Relaxed structures from a DFT study of these cases:
- a Ga vacancy with added H near the interface of Al2O3 on GaN(0001)
- a Ga vacancy near the interface of Al2O3 on GaN(0001)

They can include metastable forms and reference structures, such as a clean host or a free molecule. Learned potentials proposed many of the starting structures, and made any amorphous part.

A periodic cell (Al52Ga74H5N75O79, charge +1, net moment 1 μB), relaxed in r2SCAN:
285
Lattice="11.4785 0 0 -0.4415 11.47 0 -0.3313 -0.3754 23.6772" pbc="T T T"
N 7.862 5.501 0.044
N 0.793 10.093 0.036
N 8.74 2.463 0.105
N 2.526 4.009 0.085
N 10.952 4.793 0.113
N 6.54 0.179 0.225
N 0.336 1.694 0.183
N 4.751 6.267 0.16
N 1.686 7.068 0.247
N 6.965 8.557 0.15
N 3.907 9.37 0.185
N 10.046 7.837 0.291
N 9.152 10.892 0.282
Ga 5.157 1.488 0.664
Ga 2.158 2.198 0.691
Ga 7.354 3.742 0.664
Ga 4.311 4.475 0.742
Ga 2.544 10.631 0.732
Ga 8.3 0.74 0.838
Ga 10.474 3.018 0.751
Ga 1.221 5.25 0.787
Ga 9.578 6.01 0.792
Ga 6.554 6.755 0.762
Ga 3.485 7.577 0.802
Ga 0.342 8.364 0.822
Ga 5.671 9.835 0.811
Ga 10.964 11.344 0.783
Ga 8.685 9.088 0.876
N 5.19 1.453 2.66
N 2.115 2.213 2.665
N 10.505 2.985 2.71
N 7.4 3.74 2.671
N 4.311 4.501 2.709
N 1.231 5.276 2.736
N 9.616 6.027 2.748
N 6.534 6.798 2.727
N 3.442 7.572 2.746
N 2.544 10.634 2.703
N 10.957 11.388 2.732
N 8.29 0.706 2.77
N 0.359 8.342 2.763
N 8.727 9.101 2.803
N 5.656 9.868 2.753
Ga 3.437 0.949 3.33
Ga 0.358 1.712 3.346
Ga 5.646 3.226 3.326
Ga 2.553 3.986 3.349
Ga 4.769 6.281 3.349
Ga 6.513 0.197 3.361
Ga 8.733 2.496 3.362
Ga 10.946 4.759 3.376
Ga 7.846 5.509 3.352
Ga 1.679 7.054 3.382
Ga 10.064 7.813 3.38
Ga 6.962 8.579 3.397
Ga 3.878 9.367 3.354
Ga 0.8 10.125 3.39
Ga 9.182 10.896 3.384
N 6.522 0.2 5.311
N 3.43 0.961 5.29
N 0.352 1.718 5.304
N 8.745 2.488 5.319
N 5.647 3.244 5.289
N 2.545 4 5.309
N 10.945 4.766 5.329
N 7.854 5.534 5.305
N 4.766 6.305 5.303
N 1.671 7.059 5.335
N 10.068 7.825 5.334
N 6.971 8.604 5.34
N 3.877 9.374 5.304
N 0.789 10.127 5.338
N 9.184 10.9 5.331
Ga 5.189 1.469 5.945
Ga 7.41 3.758 5.948
Ga 4.316 4.519 5.926
Ga 6.535 6.813 5.948
Ga 3.443 7.588 5.936
Ga 2.56 10.654 5.949
Ga 11.387 -0.053 5.969
Ga 8.291 0.702 5.959
Ga 2.106 2.222 5.971
Ga 10.511 2.984 5.978
Ga 1.226 5.273 5.975
Ga 9.614 6.041 5.96
Ga 0.349 8.341 5.969
Ga 8.748 9.113 5.966
Ga 5.639 9.889 5.956
N -0.08 -0.055 7.916
N 8.299 0.691 7.91
N 5.183 1.477 7.889
N 2.1 2.226 7.931
N 10.523 2.979 7.937
N 7.421 3.763 7.894
N 4.313 4.538 7.869
N 1.217 5.277 7.939
N 9.615 6.044 7.907
N 6.549 6.834 7.89
N 3.443 7.603 7.879
N 0.358 8.342 7.938
N 8.773 9.114 7.913
N 5.64 9.902 7.901
N 2.562 10.662 7.889
Ga 8.743 2.474 8.543
Ga 5.642 3.261 8.504
Ga 4.777 6.325 8.493
Ga 1.692 7.074 8.525
Ga 6.988 8.636 8.516
Ga 3.872 9.387 8.539
Ga 0.806 10.132 8.523
Ga 6.519 0.224 8.555
Ga 3.432 0.962 8.584
Ga 0.354 1.698 8.634
Ga 2.572 4.004 8.554
Ga 10.91 4.774 8.585
Ga 7.852 5.548 8.562
Ga 10.072 7.811 8.564
Ga 9.203 10.901 8.576
N 5.638 3.29 10.422
N 4.794 6.351 10.413
N 6.997 8.688 10.443
N 0.886 10.356 10.432
N 6.494 0.273 10.498
N 3.415 0.979 10.535
N 8.741 2.478 10.475
N 2.598 4.01 10.515
N 7.822 5.554 10.516
N 1.868 6.919 10.462
N 9.996 7.749 10.507
N 3.865 9.409 10.482
N 9.225 10.909 10.522
N 0.349 1.683 10.627
N 10.871 4.772 10.557
H 10.892 8.01 10.927
Ga 7.394 3.746 11.062
Ga 4.381 4.586 11.083
Ga 1.197 5.227 11.061
Ga 6.53 6.89 11.09
Ga 3.529 7.64 11.134
Ga 8.761 9.148 11.123
Ga 5.654 9.945 11.067
Ga 8.283 0.699 11.176
Ga 5.168 1.56 11.174
Ga 2.127 2.247 11.238
Ga 10.467 2.958 11.159
Ga 2.599 10.666 11.241
Ga -0.09 -0.145 11.325
Ga 9.532 6.017 11.321
H 8.322 0.624 12.707
O 6.632 7.399 12.843
O 4.82 1.969 12.931
O 7.322 3.389 12.878
O 4.779 4.796 12.914
O 1.087 5.051 12.872
O 3.906 7.505 12.912
O 9.105 8.973 12.922
O 5.368 9.978 12.879
O 1.831 2.49 13.074
O 10.378 3.019 13.08
O 9.029 6.106 13.144
O -0.193 10.749 13.069
O 2.601 10.884 13.1
O 0.189 7.847 13.468
Al 8.193 7.684 13.704
Al 5.609 3.33 13.754
Al 0.474 3.619 13.834
Al 5.335 8.36 13.832
Al 8.716 2.898 13.899
Al 4.204 10.855 13.938
Al 4.025 6.057 13.951
Al 0.826 6.382 14.026
Al 10.661 9.226 14.019
Al 1.16 11.233 14.321
Al 2.818 2.465 14.576
O 8.644 1.316 14.742
O 2.444 6.159 14.804
O -0.318 5.18 14.852
Al 9.307 5.709 14.944
O 6.97 8.618 14.875
O 5.511 0.467 15.006
O 4.12 3.642 15.004
O 4.263 9.4 14.976
O 0.376 0.872 15.116
O 5.106 6.852 15.063
O 9.511 7.564 15.146
O 3.005 0.809 15.245
O 6.64 2.962 15.231
O 8.962 3.987 15.216
O 9.476 10.223 15.206
O 0.767 9.785 15.293
Al 10.132 0.488 15.369
O 1.345 3.191 15.409
Al 7.013 1.155 15.587
O 7.5 5.898 15.708
Al 7.991 9.623 15.95
Al 6.508 7.31 16.151
Al 7.447 4.188 16.327
Al 4.481 0.84 16.498
Al 2.405 6.472 16.545
O 7.269 11.086 16.547
Al 0.603 1.96 16.641
Al -0.18 5.008 16.644
Al 4.346 3.972 16.743
Al 4.051 9.139 16.662
O 10.319 1.372 16.875
O 0.745 6.406 16.948
O 2.556 8.208 16.858
Al 0.987 9.167 16.901
O 9.722 5.793 16.998
Al 9.597 7.581 17.035
O 7.955 8.28 17.129
O 6.137 1.417 17.203
O 3.812 2.375 17.28
O 5.917 4.5 17.401
O 5.306 8.036 17.359
O 10.782 8.863 17.426
O -0.079 3.504 17.54
O 3.245 5.216 17.454
O 3.953 10.744 17.451
O 8.492 3.786 17.805
Al 9.572 2.437 18.04
Al 7.149 0.353 18.071
O 1.508 1.389 18.118
O 1.563 9.866 18.5
Al 9.054 5.333 18.713
O 8.483 1.173 18.775
Al 3.28 2.316 18.959
O 9.696 7.213 19.022
Al 5.062 7.669 19.074
Al 10.268 9.284 19.105
Al 1.52 -0.017 19.22
Al 5.883 4.629 19.217
O 5.898 10.776 19.237
Al 4.08 10.65 19.349
O -0.635 11.003 19.307
Al 0.295 3.444 19.411
O 2.116 3.668 19.36
Al 2.919 5.312 19.384
O 3.741 8.808 19.442
O 8.682 10.107 19.367
O 10.557 2.168 19.536
O 10.693 4.936 19.501
O 4.643 6.007 19.466
O 1.673 6.638 19.48
O 3.389 0.608 19.609
Al 9.852 0.477 19.683
O 4.789 3.266 19.683
O 7.527 5.203 19.719
Al 1.937 8.442 19.657
Al -0.194 6.659 19.818
O 6.494 8.08 19.944
Al 7.106 9.673 19.855
O 0.109 8.501 20.086
O 1.569 -0.271 21.147
O 0.531 3.598 21.333
O 3.032 5.129 21.314
O 3.977 10.627 21.328
O 9.314 0.62 21.42
O 6.719 2.072 21.356
Al 5.228 2.932 21.546
O 5.804 4.76 21.542
O 2.032 8.655 21.481
O 3.401 2.283 21.573
O 8.952 3.853 21.587
Al 7.599 5.128 21.642
O 10.794 6.324 21.57
O 7.23 9.754 21.633
Al 3.163 0.458 21.666
O 8.02 6.916 21.736
O 4.827 7.644 21.755
O 10.023 9.262 21.753
Al 0.466 9.593 21.755
Al 8.343 2.126 21.884
Al 2.23 3.635 21.868
Al 10.602 4.522 21.891
Al 6.628 8.065 21.88
Al 4.475 5.895 21.961
Al 3.663 9.007 21.998
Al 9.63 7.526 22.136
Al 8.753 10.47 22.136
H -0.014 1.298 22.838
H 6.241 -0.222 22.88
H 1.348 6.72 22.903
N 3.092 0.513 23.654
N 5.26 2.868 23.656

A periodic cell (Al52Ga74H5N75O79, net moment 2 μB), relaxed in r2SCAN:
285
Lattice="11.4785 0 0 -0.4415 11.47 0 -0.3313 -0.3754 23.6772" pbc="T T T"
N 7.862 5.501 0.04
N 0.793 10.094 0.035
N 8.741 2.461 0.106
N 2.526 4.01 0.087
N 10.954 4.792 0.119
N 6.965 8.558 0.149
N 6.541 0.179 0.225
N 0.337 1.694 0.185
N 4.75 6.268 0.162
N 1.686 7.068 0.248
N 3.907 9.371 0.187
N 10.047 7.836 0.29
N 9.153 10.891 0.283
Ga 5.16 1.489 0.669
Ga 2.159 2.198 0.698
Ga 7.357 3.741 0.669
Ga 4.314 4.475 0.748
Ga 2.545 10.632 0.738
Ga 8.301 0.739 0.844
Ga 10.475 3.016 0.759
Ga 1.223 5.25 0.796
Ga 9.577 6.009 0.798
Ga 6.556 6.755 0.766
Ga 3.485 7.577 0.809
Ga 0.343 8.364 0.827
Ga 5.673 9.835 0.817
Ga 10.965 11.344 0.789
Ga 8.685 9.086 0.881
N 5.19 1.456 2.66
N 2.115 2.215 2.667
N 10.504 2.986 2.713
N 7.399 3.741 2.672
N 4.311 4.502 2.711
N 1.23 5.277 2.74
N 6.534 6.8 2.728
N 3.441 7.574 2.749
N 2.544 10.636 2.704
N 10.956 11.389 2.734
N 8.29 0.706 2.772
N 9.615 6.028 2.75
N 0.358 8.344 2.765
N 8.726 9.102 2.805
N 5.655 9.869 2.755
Ga 3.436 0.953 3.332
Ga 0.356 1.714 3.347
Ga 5.644 3.229 3.328
Ga 6.511 0.199 3.362
Ga 8.73 2.498 3.364
Ga 2.553 3.99 3.352
Ga 10.944 4.762 3.377
Ga 7.843 5.512 3.354
Ga 4.767 6.285 3.351
Ga 1.678 7.057 3.384
Ga 10.062 7.815 3.382
Ga 6.959 8.581 3.399
Ga 3.876 9.37 3.356
Ga 0.799 10.128 3.391
Ga 9.18 10.898 3.385
N 6.522 0.2 5.313
N 3.431 0.962 5.292
N 0.353 1.719 5.306
N 8.745 2.488 5.322
N 5.648 3.244 5.291
N 2.546 4.001 5.312
N 10.945 4.766 5.332
N 7.853 5.534 5.307
N 4.766 6.306 5.305
N 1.671 7.06 5.337
N 10.068 7.825 5.337
N 6.971 8.604 5.343
N 3.877 9.375 5.307
N 0.79 10.128 5.34
N 9.184 10.899 5.333
Ga 5.192 1.469 5.943
Ga 7.411 3.756 5.947
Ga 4.318 4.518 5.924
Ga 6.536 6.812 5.946
Ga 3.445 7.588 5.933
Ga 2.563 10.653 5.947
Ga 11.388 -0.055 5.966
Ga 8.292 0.7 5.956
Ga 2.108 2.221 5.968
Ga 10.512 2.983 5.974
Ga 1.228 5.272 5.972
Ga 9.614 6.039 5.957
Ga 0.351 8.34 5.966
Ga 8.749 9.112 5.963
Ga 5.641 9.888 5.953
N -0.081 -0.054 7.916
N 8.299 0.691 7.911
N 5.183 1.478 7.891
N 2.101 2.226 7.932
N 10.522 2.98 7.938
N 7.42 3.763 7.896
N 4.313 4.538 7.871
N 1.217 5.278 7.94
N 9.614 6.044 7.908
N 6.549 6.835 7.893
N 3.443 7.604 7.881
N 0.357 8.342 7.94
N 8.773 9.115 7.915
N 5.64 9.903 7.904
N 2.562 10.662 7.891
Ga 8.74 2.476 8.537
Ga 5.64 3.263 8.5
Ga 2.571 4.006 8.548
Ga 4.776 6.327 8.488
Ga 1.692 7.075 8.521
Ga 6.986 8.638 8.511
Ga 3.871 9.389 8.534
Ga 0.805 10.134 8.518
Ga 6.517 0.227 8.55
Ga 3.432 0.964 8.578
Ga 0.353 1.7 8.627
Ga 10.909 4.775 8.578
Ga 7.85 5.549 8.556
Ga 10.07 7.812 8.558
Ga 9.202 10.903 8.57
N 5.637 3.29 10.423
N 4.793 6.351 10.414
N 6.998 8.688 10.443
N 0.886 10.36 10.431
N 6.494 0.273 10.499
N 3.416 0.98 10.536
N 8.739 2.479 10.475
N 2.598 4.009 10.514
N 7.821 5.554 10.517
N 1.869 6.917 10.461
N 9.996 7.749 10.505
N 3.866 9.41 10.483
N 9.225 10.91 10.521
N 0.348 1.687 10.627
N 10.871 4.774 10.557
H 10.894 8.008 10.924
Ga 7.393 3.746 11.057
Ga 4.381 4.587 11.078
Ga 1.197 5.226 11.055
Ga 6.531 6.891 11.084
Ga 3.528 7.64 11.129
Ga 8.762 9.148 11.116
Ga 5.655 9.946 11.062
Ga 8.284 0.699 11.171
Ga 5.168 1.56 11.171
Ga 2.126 2.247 11.23
Ga 10.466 2.96 11.152
Ga 2.6 10.667 11.236
Ga -0.089 -0.141 11.317
Ga 9.531 6.017 11.315
H 8.327 0.629 12.703
O 6.63 7.397 12.842
O 4.822 1.965 12.933
O 7.321 3.391 12.88
O 4.773 4.794 12.916
O 1.086 5.05 12.87
O 3.905 7.506 12.911
O 9.103 8.974 12.92
O 5.37 9.977 12.878
O 1.833 2.49 13.072
O 10.378 3.019 13.079
O 9.027 6.105 13.143
O -0.193 10.75 13.066
O 2.602 10.886 13.101
O 0.19 7.848 13.467
Al 8.193 7.683 13.697
Al 5.608 3.329 13.752
Al 0.476 3.618 13.829
Al 5.335 8.359 13.826
Al 8.718 2.898 13.894
Al 4.022 6.059 13.948
Al 4.206 10.853 13.934
Al 0.823 6.383 14.018
Al 10.663 9.226 14.007
Al 1.159 11.235 14.317
Al 2.819 2.466 14.572
O 8.641 1.318 14.743
O 2.441 6.159 14.803
O -0.319 5.182 14.851
Al 9.305 5.709 14.942
O 6.969 8.616 14.873
O 5.508 0.464 15.009
O 4.121 3.638 15.009
O 4.264 9.399 14.975
O 0.373 0.877 15.105
O 5.103 6.851 15.062
O 9.504 7.562 15.147
O 3.001 0.815 15.249
O 6.636 2.96 15.234
O 8.96 3.986 15.214
O 9.477 10.222 15.202
O 0.771 9.794 15.298
Al 10.131 0.487 15.362
O 1.346 3.193 15.406
Al 7.01 1.155 15.586
O 7.495 5.895 15.712
Al 7.992 9.621 15.947
Al 6.506 7.309 16.148
Al 7.446 4.185 16.329
Al 4.477 0.84 16.5
Al 2.402 6.469 16.543
O 7.268 11.083 16.543
Al 0.604 1.956 16.636
Al -0.183 5.005 16.643
Al 4.348 3.969 16.747
Al 4.049 9.137 16.661
O 10.319 1.365 16.872
O 2.552 8.206 16.855
Al 0.987 9.172 16.901
O 9.72 5.792 16.995
O 0.745 6.397 16.957
Al 9.596 7.581 17.033
O 7.954 8.281 17.128
O 6.137 1.413 17.204
O 3.815 2.374 17.29
O 5.919 4.494 17.408
O 5.305 8.035 17.357
O 10.782 8.862 17.425
O 3.952 10.742 17.45
O -0.084 3.497 17.534
O 3.247 5.216 17.451
O 8.495 3.782 17.804
Al 9.578 2.435 18.036
Al 7.151 0.349 18.069
O 1.501 1.38 18.11
O 1.563 9.866 18.501
Al 9.055 5.331 18.711
O 8.486 1.171 18.77
Al 3.297 2.321 18.975
O 9.696 7.215 19.018
Al 5.062 7.668 19.073
Al 10.266 9.279 19.107
Al 1.52 -0.017 19.219
Al 5.887 4.63 19.228
O 5.898 10.774 19.235
O 2.117 3.667 19.35
O -0.636 10.999 19.31
Al 0.296 3.444 19.41
Al 2.921 5.311 19.385
O 3.74 8.807 19.434
O 8.679 10.105 19.357
Al 4.079 10.649 19.35
O 10.56 2.166 19.534
O 10.7 4.939 19.483
O 4.644 6.006 19.459
O 1.676 6.638 19.482
O 3.39 0.607 19.605
Al 9.852 0.475 19.683
O 4.794 3.266 19.689
O 7.532 5.202 19.72
Al 1.937 8.442 19.658
Al -0.193 6.656 19.815
O 6.494 8.079 19.942
Al 7.107 9.671 19.856
O 0.111 8.497 20.083
O 1.57 -0.271 21.145
O 0.533 3.605 21.328
O 3.037 5.125 21.312
O 3.975 10.625 21.324
O 9.313 0.618 21.417
O 6.725 2.078 21.351
O 5.805 4.765 21.536
O 2.034 8.657 21.479
O 3.397 2.283 21.564
Al 5.233 2.933 21.563
O 8.958 3.853 21.585
O 10.79 6.319 21.564
O 7.232 9.754 21.63
Al 3.162 0.457 21.675
Al 7.602 5.129 21.654
O 8.021 6.919 21.732
O 4.826 7.644 21.75
O 10.023 9.261 21.746
Al 0.467 9.595 21.761
Al 8.345 2.127 21.891
Al 2.23 3.636 21.878
Al 10.605 4.519 21.908
Al 6.629 8.066 21.886
Al 4.475 5.895 21.971
Al 3.662 9.007 22.008
Al 9.631 7.524 22.139
Al 8.754 10.47 22.142
H -0.014 1.298 22.841
H 6.244 -0.222 22.881
H 1.349 6.72 22.905
N 3.093 0.514 23.653
N 5.26 2.869 23.652

A periodic cell (Al52Ga74H5N75O79, charge +1, net moment 3 μB), relaxed in r2SCAN:
285
Lattice="11.4785 0 0 -0.4415 11.47 0 -0.3313 -0.3754 23.6772" pbc="T T T"
N 7.861 5.501 0.044
N 0.793 10.093 0.036
N 8.74 2.463 0.106
N 2.526 4.009 0.085
N 10.952 4.793 0.113
N 6.539 0.179 0.225
N 0.335 1.694 0.183
N 4.751 6.267 0.161
N 1.686 7.068 0.247
N 6.965 8.557 0.151
N 3.907 9.37 0.185
N 10.045 7.837 0.292
N 9.152 10.892 0.283
Ga 5.157 1.489 0.664
Ga 2.158 2.198 0.69
Ga 7.354 3.742 0.664
Ga 4.311 4.475 0.742
Ga 2.544 10.631 0.732
Ga 8.3 0.74 0.838
Ga 10.474 3.018 0.751
Ga 1.221 5.25 0.787
Ga 9.578 6.01 0.792
Ga 6.554 6.755 0.762
Ga 3.485 7.578 0.802
Ga 0.342 8.364 0.822
Ga 5.671 9.835 0.812
Ga 10.964 11.344 0.783
Ga 8.685 9.088 0.877
N 5.189 1.454 2.66
N 2.115 2.213 2.665
N 10.505 2.985 2.71
N 7.399 3.74 2.672
N 4.311 4.501 2.709
N 1.231 5.276 2.736
N 9.616 6.027 2.748
N 6.534 6.798 2.727
N 3.442 7.572 2.746
N 2.544 10.634 2.703
N 10.957 11.388 2.732
N 8.289 0.706 2.77
N 0.359 8.342 2.764
N 8.727 9.101 2.804
N 5.655 9.868 2.753
Ga 3.437 0.949 3.33
Ga 0.357 1.712 3.345
Ga 5.646 3.226 3.326
Ga 2.553 3.986 3.349
Ga 4.769 6.282 3.349
Ga 6.513 0.197 3.36
Ga 8.733 2.496 3.361
Ga 10.946 4.759 3.375
Ga 7.846 5.509 3.352
Ga 1.679 7.054 3.383
Ga 10.064 7.813 3.38
Ga 6.961 8.579 3.397
Ga 3.877 9.367 3.354
Ga 0.8 10.125 3.39
Ga 9.182 10.896 3.383
N 6.522 0.2 5.311
N 3.429 0.961 5.29
N 0.352 1.719 5.304
N 8.745 2.488 5.319
N 5.647 3.244 5.289
N 2.545 4 5.309
N 10.944 4.766 5.329
N 7.853 5.534 5.305
N 4.766 6.305 5.303
N 1.67 7.059 5.335
N 10.068 7.825 5.335
N 6.971 8.604 5.341
N 3.877 9.374 5.305
N 0.789 10.127 5.339
N 9.184 10.9 5.331
Ga 5.189 1.469 5.945
Ga 7.41 3.757 5.948
Ga 4.315 4.519 5.926
Ga 6.534 6.813 5.948
Ga 3.443 7.588 5.936
Ga 2.56 10.654 5.949
Ga 11.386 -0.053 5.968
Ga 8.29 0.702 5.959
Ga 2.106 2.222 5.971
Ga 10.511 2.985 5.978
Ga 1.226 5.273 5.975
Ga 9.614 6.041 5.96
Ga 0.349 8.341 5.969
Ga 8.747 9.114 5.966
Ga 5.639 9.889 5.956
N -0.081 -0.054 7.915
N 8.299 0.691 7.91
N 5.183 1.476 7.889
N 2.1 2.225 7.931
N 10.523 2.979 7.937
N 7.421 3.763 7.894
N 4.313 4.537 7.869
N 1.217 5.277 7.939
N 9.614 6.044 7.907
N 6.549 6.834 7.89
N 3.443 7.602 7.879
N 0.357 8.341 7.939
N 8.773 9.114 7.913
N 5.639 9.902 7.902
N 2.561 10.661 7.89
Ga 8.743 2.474 8.542
Ga 5.642 3.26 8.504
Ga 4.777 6.325 8.493
Ga 1.692 7.073 8.525
Ga 6.988 8.636 8.516
Ga 3.871 9.386 8.54
Ga 0.804 10.132 8.523
Ga 6.519 0.224 8.554
Ga 3.432 0.961 8.584
Ga 0.354 1.698 8.635
Ga 2.572 4.003 8.554
Ga 10.91 4.774 8.585
Ga 7.852 5.548 8.562
Ga 10.072 7.811 8.564
Ga 9.203 10.901 8.576
N 5.638 3.289 10.421
N 4.794 6.35 10.413
N 6.997 8.688 10.443
N 0.886 10.362 10.432
N 6.494 0.272 10.497
N 3.416 0.977 10.536
N 8.741 2.478 10.475
N 2.599 4.007 10.515
N 7.823 5.554 10.516
N 1.871 6.914 10.462
N 9.996 7.75 10.507
N 3.865 9.408 10.483
N 9.226 10.909 10.521
N 0.348 1.686 10.627
N 10.872 4.773 10.557
H 10.891 8.011 10.928
Ga 7.394 3.747 11.062
Ga 4.381 4.585 11.083
Ga 1.198 5.224 11.061
Ga 6.53 6.889 11.09
Ga 3.528 7.638 11.135
Ga 8.761 9.149 11.123
Ga 5.653 9.945 11.067
Ga 8.283 0.7 11.176
Ga 5.168 1.56 11.174
Ga 2.128 2.246 11.238
Ga 10.467 2.96 11.159
Ga 2.599 10.665 11.242
Ga -0.09 -0.141 11.325
Ga 9.533 6.018 11.322
H 8.322 0.622 12.707
O 6.631 7.399 12.843
O 4.82 1.968 12.931
O 7.322 3.388 12.878
O 4.779 4.796 12.914
O 1.088 5.05 12.872
O 3.907 7.505 12.913
O 9.104 8.974 12.922
O 5.368 9.978 12.878
O 1.832 2.488 13.074
O 10.378 3.019 13.08
O 9.028 6.106 13.144
O -0.192 10.749 13.068
O 2.601 10.884 13.101
O 0.188 7.845 13.461
Al 8.193 7.684 13.703
Al 5.609 3.329 13.755
Al 0.475 3.619 13.834
Al 5.336 8.359 13.832
Al 8.716 2.899 13.9
Al 4.204 10.855 13.938
Al 4.025 6.057 13.951
Al 0.826 6.382 14.023
Al 10.662 9.224 14.018
Al 1.159 11.232 14.322
Al 2.817 2.464 14.577
O 8.644 1.316 14.743
O 2.443 6.16 14.803
O -0.317 5.181 14.851
Al 9.308 5.71 14.944
O 6.971 8.617 14.874
O 5.511 0.468 15.006
O 4.12 3.641 15.004
O 4.265 9.4 14.976
O 0.376 0.872 15.115
O 5.106 6.852 15.063
O 9.513 7.565 15.145
O 3.005 0.809 15.246
O 6.641 2.962 15.231
O 8.963 3.987 15.216
O 9.477 10.223 15.205
O 0.767 9.783 15.293
Al 10.132 0.488 15.369
O 1.345 3.191 15.409
Al 7.013 1.155 15.587
O 7.5 5.899 15.708
Al 7.991 9.623 15.95
Al 6.509 7.31 16.151
Al 7.448 4.189 16.327
Al 4.481 0.84 16.498
Al 2.405 6.472 16.544
O 7.269 11.086 16.546
Al 0.603 1.96 16.641
Al -0.18 5.009 16.644
Al 4.346 3.972 16.743
Al 4.052 9.14 16.663
O 10.319 1.372 16.875
O 0.744 6.407 16.948
O 2.556 8.208 16.858
Al 0.987 9.167 16.9
O 9.722 5.794 16.998
Al 9.598 7.582 17.035
O 7.956 8.281 17.128
O 6.137 1.417 17.203
O 3.812 2.375 17.28
O 5.917 4.5 17.401
O 5.306 8.036 17.359
O 10.782 8.863 17.427
O -0.078 3.504 17.54
O 3.245 5.216 17.454
O 3.953 10.744 17.451
O 8.492 3.786 17.805
Al 9.572 2.437 18.04
Al 7.148 0.353 18.071
O 1.508 1.389 18.119
O 1.563 9.866 18.5
Al 9.054 5.334 18.712
O 8.483 1.173 18.775
Al 3.281 2.317 18.96
O 9.696 7.214 19.022
Al 5.063 7.669 19.074
Al 10.268 9.284 19.105
Al 1.52 -0.017 19.22
Al 5.883 4.629 19.217
O 5.898 10.776 19.237
Al 4.08 10.65 19.349
O -0.635 11.003 19.307
Al 0.295 3.444 19.411
O 2.116 3.669 19.359
Al 2.919 5.313 19.384
O 3.741 8.808 19.442
O 8.681 10.107 19.368
O 10.556 2.168 19.535
O 10.693 4.937 19.501
O 4.643 6.007 19.465
O 1.672 6.639 19.48
O 3.39 0.608 19.609
Al 9.852 0.477 19.683
O 4.79 3.266 19.683
O 7.527 5.203 19.719
Al 1.937 8.442 19.657
Al -0.194 6.659 19.818
O 6.494 8.08 19.944
Al 7.106 9.673 19.856
O 0.109 8.502 20.086
O 1.569 -0.271 21.147
O 0.531 3.598 21.333
O 3.033 5.129 21.314
O 3.977 10.627 21.328
O 9.314 0.62 21.42
O 6.719 2.072 21.356
Al 5.228 2.933 21.546
O 5.804 4.76 21.542
O 2.032 8.655 21.481
O 3.401 2.283 21.572
O 8.952 3.853 21.587
Al 7.599 5.128 21.643
O 10.794 6.324 21.57
O 7.229 9.755 21.633
Al 3.163 0.458 21.666
O 8.02 6.916 21.736
O 4.827 7.644 21.755
O 10.023 9.262 21.754
Al 0.466 9.593 21.755
Al 8.343 2.126 21.884
Al 2.23 3.635 21.868
Al 10.602 4.522 21.891
Al 6.628 8.065 21.88
Al 4.475 5.895 21.962
Al 3.663 9.007 21.999
Al 9.629 7.526 22.137
Al 8.753 10.47 22.136
H -0.015 1.298 22.838
H 6.241 -0.222 22.88
H 1.348 6.72 22.903
N 3.092 0.513 23.654
N 5.26 2.868 23.656
